Computed values

Task: estimate the PBEsol ΔSCF on r2SCAN+rVV10 geometries result for a surface Ir atom (bonded to 9 Ir, and to F of the adsorbate; level with the adsorbate-free surface's top heavy atom; Ir-Ir 2.65 to 2.77 Å, Ir-adsorbate F 2.20 Å; one of 2 alike) beside the adsorbed product of the step WF6 → WF5* + F* on clean Ir(111) (coverage 0.98 per nm²) (remark: its lab check passed, but had no case like this; the product may have lower forms).
Answer: BE(Ir 4f7/2) relative to the Fermi edge with single-line experimental calibration 60.56 eV and Ir 4f7/2 BE shift from the substrate signal -0.25 eV